{"formula": "Al3GaInAs5", "sg": "R3m, no. 160", "case": "(0001) in-plane biaxial strain of -0.75%", "xc": "PBE", "directionally averaged hole effective mass (harmonic mean) [m_0]": 0.148, "elastic strain energy [meV per atom]": 1.202, "avg. in-plane stress (+ = tension) [GPa]": -1.058}